Crystal  Symmetry  Method  Directional harmonic mean hole mass ⟨1/mh*⟩⁻¹ [mₑ]
K2HgSe  #225  r²SCAN  0.608